Crystal, Space group, Functional, Remark, Net magnetic moment [μB/atom]
CaCu2S2, P-3m1, r2SCAN+rVV10, -, 0.00
CsAlTi2O6, P-1, r2SCAN+rVV10, -, 0.00
CsZnBi, P63/mmc, r2SCAN+rVV10, -, 0.00
LiTl3F6, R-3m, DFT-r2SCAN, -, 0.00
SrEuSe2, P-3m1, DFT-r2SCAN, -, 1.75
NiClF, P3m1, r2SCAN+U+rVV10, the magnetic order is undecided, 0.00
TiCuIn, F-43m, DFT-PBE, -, 0.00
BeSnF4, P21/m, r2SCAN+rVV10, -, 0.00
YSn, Cmcm, DFT-r2SCAN, -, 0.00
ScAl, P4/mmm, DFT-r2SCAN, -, 0.00
γ-manganese oxyhydroxide, -, DFT-PBE, -, 0.00
LiSrSb, Pnma, HSEsol, -, 0.00
ScCo3C, Pm-3m, DFT-r2SCAN, -, 0.64
BaHg3S4, I222, HSEsol, -, 0.00
K5Ni2Sn6As6, P3m1, DFT-r2SCAN, -, 0.00
iron dititanate (FeTi2O5), P1, r2SCAN+U, -, 0.00
CaAu2Al, P63/mmc, DFT-r2SCAN, -, 0.00
lithium digermanate (Li2Ge2O5), Ccc2, r2SCAN+rVV10, -, 0.00
Li2VO2(PO4), Pna21, r2SCAN+U, -, 0.00
AuTaTe3, Cmcm, DFT-PBE, -, 0.00
Cs4PtCO3, Cm, r2SCAN+rVV10, -, 0.00
Tl3SbO3, P63mc, r2SCAN+rVV10, -, 0.00
K2LuInBr6, Pc, r2SCAN+rVV10, -, 0.00
hexagonal dinickel phosphide, -, DFT-r2SCAN, -, 0.00